First-principles data

With HSEsol, we obtain for Au$_5$KS$_4$ (I4/m, No. 87) a computed band gap of 1.8 eV.
With r2SCAN, we obtain for Pb$_3$Zn$_4$Ba$_4$Sb$_4$ (P-42m, No. 111) a density of 6.37 g/cm³, an energy above competing phases of 174 meV/atom, a cohesive energy of 2.73 eV/atom and a states at Fermi level of 0.44 per eV per atom.
With r2SCAN, we obtain for RuTa$_4$C$_3$ (P3m1, No. 156) a density of 14.35 g/cm³, a cohesive energy of 8.19 eV/atom and a states at Fermi level of 0.353 per eV per atom.
Calculations on Cr$_4$ZrSc (P-3m1, No. 164) with r2SCAN yield a net moment of 0.0 μB per atom.